1. TiNiB4 [Cmmm]: PET-OMat-S (machine-learned potential) B0 226 GPa